Simulation summary

| formula | space group | case | method | remark | result |
|---|---|---|---|---|---|
| hexagonal Zn4AuTa | P6/mmm, hexagonal | - | PBEsol | doubtful | unscreened plasma energy in the basal plane 4.381 eV |
| tetragonal ZnIn2Ba3 | P4/mmm, tetragonal | - | r2SCAN | doubtful: the cell may not be fully relaxed | unscreened plasma energy in the basal plane 4.004 eV; Drude plasma energy ħω_p along the c axis 3.828 eV; mean ρ0 × λ over crystal directions 17.06 10⁻¹⁶ Ω m²; ab-plane ρ × λ 16.67 10⁻¹⁶ Ω m²; ρλ product along [001] 17.89 10⁻¹⁶ Ω m² |
| tetragonal Al5Rh | P4/mmm, tetragonal | - | r2SCAN | doubtful | unscreened plasma energy in the basal plane 7.260 eV |
| tetragonal InAuSb | P4/nmm, tetragonal | - | PBEsol | doubtful | unscreened plasma energy in the basal plane 6.443 eV |
| tetragonal InCuSb | P4/nmm, tetragonal | at the lattice parameters of AuInSb | PBEsol | doubtful | unscreened plasma energy in the basal plane 7.338 eV; Drude plasma energy ħω_p along the c axis 6.396 eV |
| tetragonal AlGaTi | P4/nmm, tetragonal | at the lattice parameters of HfGaAl | PBEsol | doubtful | unscreened plasma energy in the basal plane 2.909 eV |
| tetragonal InPtRhTi | I-4m2, tetragonal | at the lattice parameters of ScRhPtIn | r2SCAN | doubtful | unscreened plasma energy in the basal plane 1.887 eV; ab-plane ρ × λ 35.65 10⁻¹⁶ Ω m² |
| BaAu | R-3m | on the lattice of BaIr | PBEsol | - | unscreened plasma energy in the basal plane 1.587 eV; mean ρ0 × λ over crystal directions 46.21 10⁻¹⁶ Ω m²; ab-plane ρ × λ 57.83 10⁻¹⁶ Ω m²; ρλ product along [001] 32.97 10⁻¹⁶ Ω m² |